Simulation summary

We ran r2SCAN+rVV10 on an I atom (bonded to 3 Ru of the surface; one of 3 alike) of reacted SiI4 (split into ISi (on O and Ru) and 3 × I (on Ru)) on O-precovered Ru(0001) (0.25 ML, hcp sites, 2×2) (adsorption density 0.99 nm⁻²) (remark: other products may be lower) and found that its shortest I–Ru_surf bond distance is 2.70 Å, its longest I–Ru(surf) bond length is 2.84 Å and its z coordinate relative to the highest non-hydrogen atom of the slab without adsorbate is 1.1 Å.